DFT results

formula, space group, system, functional, average nearest-neighbor outward relaxation at the defect site [Å], displacement d_max of the most displaced host atom [Å]
monoclinic Mo4Se5Te3, "Pm, No. 6", "Se_Mo^× (site 3 of 4), 24-atom supercell", r2SCAN+rVV10, 0.228, 0.661